At the r2SCAN+rVV10 level, Mo4SeTe7 (space group P3m1) (-2.4% biaxial strain in the (0001) plane) shows a strain normal to the (0001) plane of 1.277 %.
At the r2SCAN+D3(BJ) level, trigonal ZrNb2MoS8 (space group P3m1) shows a formation energy of -1.26 eV per atom.
According to DFT (PBEsol), RuNi6Ag3 (space group P3m1) has a formation energy of 0.21 eV per atom.
According to vdW-DF3-opt1, monoclinic AlGaSSe2 (space group Cm) (Cm-type order, 57% pairs of dissimilar atoms) has a computed band gap of 1.47 eV.
In the lab, unstrained ZrSi (B27, Pnma) shows a band gap of 0 eV (metallic, no gap). At the HSE06 hybrid DFT level, CrB-type zirconium monosilicide (-3% axial strain along [001] at fixed cross-section) shows a computed band gap of 0.00 eV.
At the DFT (PBEsol) level, tetragonal Sr4CuAuAs2 (space group P4/mmm) shows a lowest optical phonon at the zone centre (negative if imaginary) of 48.56 cm⁻¹.
At the MACE-MPA-0 (machine-learned potential) level, rhombohedral Mg2ScBiO6 (space group R3) (remark: without LO-TO splitting) shows a highest zone-center phonon of 608 cm⁻¹.
According to HSE06 hybrid DFT, Mn3AlTe6 (space group Pm) (at 4.5 GPa) has a computed band gap of 0.00 eV.